Task: estimate the HSE06 at r2SCAN's lattice result for a magnesium atom occupying a silicon lattice site adjacent to antisite carbon on the silicon sublattice in 4H-SiC (4H, q = +1, Cs symmetry) (remark: the ground state's spin is unsure).
Answer: minimum C-C bond distance at the defect site 1.421 Å